PdAuAl (space group P4/mmm), element: Pd | r2SCAN, initial state alone | average Pd 3d5/2 binding energy in the initial-state approximation 336.05 eV | range of initial-state Pd 3d5/2 binding energies across sites 1.63 eV